First-principles data

C in place of As at the interface of Au(001) on GaAs(001), 1.56×10¹⁴ per cm²; HSE (remark: an idealized interface; the same calculation in r2SCAN failed its lab check on Si and Ge); segregation energy from bulk GaAs -0.65 eV
As in place of N at the interface of AlN on GaN(0001), 2.85×10¹⁴ per cm²; HSE; segregation energy from bulk GaN 0.00 eV; segregation energy from bulk AlN -1.44 eV; E(dopant in AlN) − E(dopant in GaN) 1.44 eV
B in place of Si at the interface of SiO2 on Si(110), graded model, 1.59×10¹⁴ per cm²; r²SCAN (remark: a nearly equal site gives another shift; an idealized interface; this method failed its lab check); segregation energy relative to bulk silicon -0.11 eV
substitutional Ga on the Si site at the Ti<sub>3</sub>SiC<sub>2</sub>(0001)/4H-SiC(0001) interface, impurity sheet density 3.05×10¹⁴ cm⁻²; r²SCAN (remark: the reference site may not be converged; a lone dopant may differ; an idealized interface; this method failed its lab check on Si and Ge); impurity segregation energy at the interface with respect to the 4H-SiC bulk -1.07 eV; segregation energy from bulk Ti<sub>3</sub>SiC<sub>2</sub> 1.24 eV; impurity partitioning energy in Ti<sub>3</sub>SiC<sub>2</sub> with respect to bulk 4H-SiC -2.32 eV
Sb_Si substitutional impurity at the HfSi<sub>2</sub>(010)∥Si(001) interface, impurity sheet density 0.42×10¹⁴ cm⁻²; r²SCAN (remark: the contact is strongly strained; an idealized interface; this method failed its lab check); segregation energy relative to bulk silicon -0.78 eV; segregation energy from bulk HfSi<sub>2</sub> 0.03 eV
B substituting for Ga or In at the In<sub>0.5</sub>Ga<sub>0.5</sub>P/GaAs(001) interface, impurity sheet density 1.56×10¹⁴ cm⁻²; r²SCAN; segregation energy from bulk GaAs -0.09 eV; segregation energy from bulk In<sub>0.5</sub>Ga<sub>0.5</sub>P -0.07 eV; E(dopant in In<sub>0.5</sub>Ga<sub>0.5</sub>P) − E(dopant in GaAs) -0.02 eV; shift in band alignment of In<sub>0.5</sub>Ga<sub>0.5</sub>P with respect to GaAs 0.00 eV
P_Si substitutional impurity at the Er<sub>3</sub>Si<sub>5</sub>(11-21)∥Si(001) interface, impurity sheet density 1.69×10¹⁴ cm⁻²; r²SCAN (remark: the reference site may not be converged; a lone dopant may differ; an idealized interface; this method failed its lab check); segregation energy relative to bulk silicon -1.34 eV; segregation energy from bulk Er<sub>3</sub>Si<sub>5</sub> -0.54 eV; dopant energy difference (Er<sub>3</sub>Si<sub>5</sub> interior minus Si interior) -0.81 eV
Ge_Si at the B-type NiSi<sub>2</sub>/Si(111) interface, impurity sheet density 1.95×10¹⁴ cm⁻²; HSE (remark: an idealized interface; the same calculation in r2SCAN failed its lab check); segregation energy relative to bulk silicon -0.01 eV; segregation energy from bulk NiSi<sub>2</sub> -0.39 eV; dopant energy difference (NiSi<sub>2</sub> interior minus Si interior) 0.39 eV; ΔΦ<sub>Bn</sub> (doped − undoped) -0.02 eV
Pb substituting for Ge or Si at the Ge/Si(111) heterointerface, impurity sheet density 1.95×10¹⁴ cm⁻²; r²SCAN; segregation energy relative to bulk silicon -0.08 eV; segregation energy relative to bulk germanium -0.10 eV; E(impurity in Ge) − E(impurity in Si) 0.02 eV; impurity-induced band-offset change (Ge minus Si) -0.02 eV
Nb impurity at the Ni site of the NiSi(010)/Si(001) heterointerface, impurity sheet density 0.84×10¹⁴ cm⁻²; r²SCAN (remark: an idealized interface; this method failed its lab check); segregation energy from bulk NiSi -0.88 eV; ΔΦ<sub>Bn</sub> (doped − undoped) -0.01 eV
Cl in an interstitial site at the interface between NiSi(212) and the Si(001) substrate, impurity sheet density 1.69×10¹⁴ cm⁻²; r²SCAN (remark: another sort of site lies lower; the contact is strongly strained; an idealized interface; this method failed its lab check); segregation energy relative to bulk silicon -2.16 eV; segregation energy from bulk NiSi -4.19 eV; dopant energy difference (NiSi interior minus Si interior) 2.04 eV
Te-on-As substitutional defect at the interface of Al<sub>0.5</sub>Ga<sub>0.5</sub>As on (001)-oriented GaAs, impurity sheet density 1.56×10¹⁴ cm⁻²; HSE; segregation energy from bulk GaAs 0.01 eV; segregation energy from bulk Al<sub>0.5</sub>Ga<sub>0.5</sub>As 0.01 eV; E(dopant in Al<sub>0.5</sub>Ga<sub>0.5</sub>As) − E(dopant in GaAs) 0.00 eV
Ga segregated at the SiO<sub>2</sub>/Si(111) interface on the Si site, abrupt interface model, impurity sheet density 1.95×10¹⁴ cm⁻²; HSE (remark: a nearly equal site gives another shift; an idealized interface; this method failed its lab check); segregation energy relative to bulk silicon -0.23 eV
Ge_Si at the CoSi<sub>2</sub>/Si(001) interface with 0.5 ML Co, impurity sheet density 0.84×10¹⁴ cm⁻²; r²SCAN (remark: the contact is strongly strained; an idealized interface; this method failed its lab check); segregation energy relative to bulk silicon -0.02 eV; segregation energy from bulk CoSi<sub>2</sub> -0.69 eV
Si substituting for Al or Ga at the Al<sub>0.25</sub>Ga<sub>0.75</sub>As/GaAs(001) interface, impurity sheet density 1.56×10¹⁴ cm⁻²; r²SCAN; segregation energy from bulk GaAs 0.00 eV; segregation energy from bulk Al<sub>0.25</sub>Ga<sub>0.75</sub>As 0.00 eV; E(dopant in Al<sub>0.25</sub>Ga<sub>0.75</sub>As) − E(dopant in GaAs) 0.00 eV
O in an interstitial site at the interface between TiSi(001) and the Si(111) substrate, impurity sheet density 1.95×10¹⁴ cm⁻²; r²SCAN (remark: the contact is strongly strained; an idealized interface; this method failed its lab check); segregation energy relative to bulk silicon -0.09 eV; segregation energy from bulk TiSi -0.67 eV; dopant energy difference (TiSi interior minus Si interior) 0.59 eV